Computed values

| Crystal | Symmetry | System | Functional | Remark | Result |
|---|---|---|---|---|---|
| alpha-quartz germanium dioxide | P3121 | P_Ge-Al_Ge, charge +1, spin 1/2, about C1 symmetry, nucleus: Ge with 4 O at 1.72 to 1.75 Å, 3.48 Å from the atom with the most spin | DD-PBE0 on HSE06 geometries | HSE06, which gave the structure, may spread the hole too far | nuclear quadrupole coupling constant CQ of ⁷³Ge 12.4 MHz; net spin within the atom's Voronoi cell -0.001 electrons |
| interstitially segregated P at the Σ3 (111)[1-10] STGB in bcc W | - | coverage of 1 P per 0.17 nm² of grain boundary, strained in tension perpendicular to the boundary at 0 K without Poisson contraction, 30-site bicrystal supercell with a smallest lateral dimension of 4.5 Å and boundaries separated by 14 Å | r2SCAN meta-GGA | less sure, as a step didn't converge; a rearranged structure's, as it gave way in part first, so it may depend much on the loading steps | mean lateral stress at maximum σn, tensile stresses positive 17.3 GPa |
| SiO2(101) (α-cristobalite, single SiOH: 4.9 nm⁻²) | - | N atom (in C12H29HfN3; bonded to 2 C and Hf; N-C 1.38 to 1.46 Å, N-Hf 2.10 Å) of the adsorbed product of the step O-Hf(NEt2)3* + H → O-Hf(NEt2)2(NEtCHMe)* + H2 (earlier: Hf(NEt2)4 binds at O-H and loses NEt2 as HNEt2), coverage 0.61 × 10¹⁴ cm⁻² | PBEsol ΔSCF on r2SCAN+rVV10 geometries | not checked against measurements; the product may have lower forms | N 1s binding energy shift with respect to N bonded to 2 C and Hf in gas-phase tetrakis(diethylamido)hafnium 0.83 eV |
| amorphous ternary oxide containing gallium and zinc in a mole ratio of 1 to 2 | - | H atom (of a hydroxyl; nearest O at 0.982 and 1.80 Å; its O has Ga at 1.92 Å (which has 4 O), Zn at 2.03 Å (4 O), Zn at 2.25 Å (5 O)) at an O vacancy holding two H (charge +2; as one H on metal and a hydroxyl; the missing O was bonded to 4 Zn; nearest metals Zn at 1.8 Å, Zn at 1.9 Å, Zn at 2.1 Å, Zn at 2.4 Å and Zn at 3.4 Å) | HSE06 on r2SCAN geometries | such values missed their lab check, which had only other elements; a learned potential made the glass | nuclear quadrupole coupling constant C_Q of ²H 0.237 MHz; asymmetry parameter η of the electric field gradient tensor 0.08 |
| wurtzite gallium nitride | - | Li_Ga-Al_Ga, charge 0, spin 1, about C1 symmetry, nucleus: Ga with 4 N at 1.92 to 1.94 Å, 1.94 Å from the atom with the most spin | HSE06 hybrid DFT | the isotropic part lacks core polarization | Fermi contact term for ⁶⁹Ga -52.5 MHz; axial hyperfine coupling constant b of ⁶⁹Ga (with A∥ = a + 2b) 0.70 MHz |
| 4H-silicon carbide | - | Mg_Si-B_Si, 4H polytype, charge -2, spin 1/2, on the quasi-cubic site of Si and the quasi-cubic site of Si, about C1 symmetry, nucleus: C with 1 B at 1.78 Å and 3 Si at 1.88 to 1.90 Å, 2.63 Å from the atom with the most spin | DD-PBE0 on HSE06 geometries | - | ¹³C isotropic hyperfine parameter a_iso 50.7 MHz; axial component b of the carbon-13 hyperfine tensor (A∥ = a + 2b) 8.48 MHz; net spin within the atom's Voronoi cell 0.084 electrons |
| AlN (wurtzite), Hf content 6.25% of cation sites, compensating cation vacancies 2.08% of cation sites | - | biaxially strained (+3%) (0001) film, single Al44Hf3N48 SQS, coherent polarization reversal through the layered hexagonal phase | DFT-LDA | the same calculation in r2SCAN+rVV10 missed its lab check; real films switch at far lower fields | intrinsic coercive field from the maximum slope of the switching path, forward 14.1 MV/cm; intrinsic coercive field from the maximum slope of the switching path, backward 14.2 MV/cm |
| short-circuited Ir/KNbO3/Ir heterostructure (tetragonal P4mm film, all layers (001)-oriented) | - | abrupt interfaces, fcc Ir strained to match a single-domain film of 16 cation planes, NbO2-terminated below and KO-terminated above, Pup state formed spontaneously from P_down | PBEsol with a finer k-mesh on r2SCAN+rVV10 geometries | the same calculation in HSE06 missed its lab check; sensitive to the k-mesh; a band edge is near the Fermi level in r2SCAN+rVV10, so carriers may spill into the film | electron injection barrier at the electrode from which the polarization points away 0.12 eV; n-type SBH (polarization into the interface) -0.06 eV; hole injection barrier at the electrode from which the polarization points away 1.43 eV; EF − EV at the interface that the polarisation points towards 1.61 eV |
| α-Al2O3 with a hydroxylated (0001) facet carrying terminal OH at 5.1 nm⁻² and bridged OH at 5.1 nm⁻² | - | C atom (bonded to 3 H and O) of intact adsorbed MeOH, coverage 0.73 × 10¹⁴ cm⁻² | r2SCAN ΔSCF on r2SCAN+rVV10 geometries | a bond of the surface opens | C 1s BE (vs. E_vac of the adsorbate-free surface, one-point calibration to experiment) 293.03 eV |
| non-crystalline In–Ga–Zn oxide with [In]:[Ga]:[Zn] = 2:3:1 | - | In atom (with a share of the trapped electrons; neighbours O at 2.13, 2.16, 2.41 and 2.50 Å; nearest metal In at 2.92 Å; 2.57 Å from the defect) at interstitial H (charge -1; as a hydroxyl; nearest metals Ga at 2.4 Å, Ga at 2.5 Å, In at 2.6 Å, Ga at 2.7 Å and In at 2.9 Å) | r2SCAN meta-GGA | not checked against measurements; a learned potential made the glass; it may ionize in a larger cell; metals trap two of the electrons, and in HSE06 such forms are almost never as stable as charge +1; without the cell's charged background, about 0.2 eV higher per unit of positive charge; with the core hole its sign may differ | In 1s BE shift (initial state only) vs. mean In BE of the defect-free film 0.12 eV; initial-state In 1s core-level shift (CLS) from the same atom's binding energy in the pristine structure -0.16 eV |
| hexagonal aluminum nitride | P63mc | Ca substituting for Al at a mixed (a+c) threading dislocation, slip vector 1/3⟨11-23⟩, slip plane (1-100), line sense [0001], minimum-energy core found, single defect in a cell 10.0 Å long along the line | r2SCAN meta-GGA | this method missed its lab check in Si; may not be converged with the cell's size | dislocation binding energy for a Fermi level 0.9 eV above the valence band maximum, positive if attractive 3.38 eV; dislocation binding energy for a Fermi level 3.58 eV above the valence band maximum, positive if attractive 2.92 eV |
| tetragonal (P42/nmc) ZrO2 with Al on 12.5% of the cation sites and compensating vacancies on 3.12% of the O sites | - | clamped to the polar phase's (111) plane at 0% biaxial strain, in its own lowest orientation, one quasi-random Zr28Al4O62 cell | r2SCAN+rVV10 | this method missed its lab check; the tetragonal cell is distorted, and is tetragonal only on average | mean static dielectric constant at fixed strain 27.7; strain-clamped static relative permittivity normal to the film, c axis at about 55° to the normal 24.0; minimum principal value of the static relative permittivity tensor at fixed strain 21.8; intermediate principal value of the clamped static dielectric tensor 29.1; maximum principal value of the clamped static dielectric tensor (constant strain) 32.3 |
| ferroelectric o-phase (Pca21) ZrO2 (001) layer between two grounded W (110) contacts | - | 8 cation planes thick, bcc W strained to fit the film, abrupt single-domain model, polarization counted from cubic fluorite, with 1/2 O added and 1/2 H added for each outermost cation at its top interface, at the bottom electrode | r2SCAN+rVV10 | this method missed its lab check; includes any change in the interface's bonding | change in electron barrier height on polarisation reversal (pointing away from the electrode minus towards it) -0.34 eV; λ_eff -0.028 Å |
| the reaction HCOOH* → HCO* + OH* on Ir(111) precovered with 7.8 Cl per nm² | - | 1.03 nm² cell | harmonic transition-state theory on RPBE//rev-vdW-DF2 | the layer rearranges into a higher form than its reference, and a lower one may exist; the search may have missed a lower arrangement of the layer | log10 of the rate constant of the forward reaction in s⁻¹ at 200 °C -12.3; log10 of the rate constant of the forward reaction in s⁻¹ at 300 °C -8.4; log10 of the rate constant of the forward reaction in s⁻¹ at 400 °C -5.6; log10 of the reverse rate coefficient in s⁻¹ per surface site at 300 °C, for unit coverages of the reacting species 5.7; log10(sr) at 300 °C, with sr the reactive sticking coefficient without blocking by the layer -24.7 |
| oxygen vacancy with 2 incorporated hydrogen atoms near the interface of amorphous Al2O3 on amorphous SiO2 | - | z = 1.7 Å into amorphous SiO2, with z = 0 at interface 1 | HSE06 hybrid DFT | one site in one model; not checked against measurements | DFT reaction energy of passivation against H2 molecules, EF at mid-gap in amorphous Al2O3 (negative values exothermic) -1.33 eV |
| Hf(NH3)I2 adsorbed on Hf/N-terminated HfN(100) | - | - | rev-vdW-DF2 | - | net Bader charge of the adsorbate -0.25 e; ΔΦ_ads at an area of 1.03 nm² per adsorbate -0.19 eV; highest harmonic wavenumber of the adsorbate 3440 cm-1 |